- hexagonal La2O3(0001) dosed from the pristine state to 5.8 adsorbed HCl per nm², 1.20 nm² cell: r2SCAN+rVV10 (remark: a rebuilt layer, which a real surface needn't reach; from a provisional projection) ICOHP(Cl-La), mean for added Cl bonded to 3 La -2.31 eV, ⟨ICOBI⟩(Cl–La), added Cl, CN_La = 3 0.36